Simulation summary

MgRu6As4 (P-6m2), Pt substituting for Ru (4-fold site), 1 in 18 by DFT (PBEsol) -> substitution energy E_sub -0.45 eV
BiSb3S6 (P21/m), Zn substituting for Sb (site 1 of 3), 1 in 12 by MACE-MPA-0 (machine-learned potential) -> substitution energy E_sub -0.41 eV
ordered Si0.5Sn0.5 (#82), Co-for-Si substitution (next to 4 Si), 1 in 15 by DFT (PBEsol) -> substitution energy E_sub 1.02 eV
GaNiRuV (#119), Fe-for-Ni substitution, 1 in 8 by rev-vdW-DF2 (remark: doubtful: it includes the strain energy of another functional's geometry) -> substitution energy E_sub 0.18 eV
W (Im-3m), Na substituting for W, 1 in 32 by DFT (PBEsol) -> substitution energy E_sub 3.78 eV
RuLaSi2 (#11), Pd-for-Ru substitution, 1 in 8 by DFT (PBEsol) -> substitution energy E_sub -0.12 eV
L12 TaCo3 (Pm-3m), Ag substituting for Co, 1 in 24 by r2SCAN meta-GGA -> substitution energy E_sub 1.72 eV
CdBi2PbO6 (R3), F substituting for O (site 1 of 2), 1 in 24 by SevenNet-l3i5 (machine-learned potential) -> substitution energy E_sub -1.69 eV
Cu3Mg2Ge (#194), Cd-for-Mg substitution, 1 in 12 by MACE-MPA-0 (machine-learned potential) -> substitution energy E_sub 0.51 eV
NiCo3 (#194), W-for-Ni substitution, 1 in 6 by HSE06 hybrid DFT (remark: doubtful: it includes the strain energy of another functional's geometry) -> substitution energy E_sub 1.86 eV
ZrSe2 (P4/nmm), Sb substituting for Se (8-fold site), 1 in 16 by r2SCAN+D3(BJ)+SOC -> substitution energy E_sub 2.24 eV
beta-BeH2O2, B-for-Be substitution, 1 in 8 by MACE-MPA-0 (machine-learned potential) -> substitution energy E_sub 1.07 eV
Al3IrHf2 (#194), Pd-for-Ir substitution, 1 in 6 by r2SCAN meta-GGA -> substitution energy E_sub 0.66 eV
CaCo3B2 (P6/mmm), La substituting for Ca, 1 in 6 by TM (remark: doubtful: it includes the strain energy of another functional's geometry) -> substitution energy E_sub -0.37 eV
Ta (#194), substitutional Ti impurity (16-fold site), 1 in 36 by HSE06 hybrid DFT -> substitution energy E_sub 0.87 eV
Pd2In3 (P-3m1), V substituting for In (6-fold site), 1 in 18 by SevenNet-0 (machine-learned potential) -> substitution energy E_sub 1.38 eV
Cu3SrO4 (#223), In-for-Cu substitution, 1 in 12 by HSE06 hybrid DFT -> substitution energy E_sub -1.75 eV
tetragonal IrV, Mo-for-vanadium substitution, 1 in 16 by HSE06 hybrid DFT -> substitution energy E_sub 0.36 eV
SnZrHf (#157), Na-for-Hf substitution, 1 in 9 by PET-OMat-S (machine-learned potential) -> substitution energy E_sub 1.35 eV
TiO2-II (Pbcn), Gd substituting for Ti, 1 in 8 by SevenNet-l3i5 (machine-learned potential) -> substitution energy E_sub 1.11 eV
wurtzite-derived Mg2PN3, Pd-for-Mg substitution, 1 in 12 by DFT-LDA (remark: doubtful: it includes the strain energy of another functional's geometry) -> substitution energy E_sub 4.29 eV
MgSc3Pt2 (Pmc21), Hf substituting for Sc (site 1 of 3), 1 in 12 by PET-MAD-S 1.6 (machine-learned potential) -> substitution energy E_sub 0.38 eV
L12 TiIr3 (Pm-3m), Ag substituting for Ti, 1 in 8 by r2SCAN meta-GGA -> substitution energy E_sub 5.20 eV
SrHOCl (#186), I-for-Cl substitution, 1 in 8 by TPSS (remark: doubtful: it includes the strain energy of another functional's geometry) -> substitution energy E_sub 1.26 eV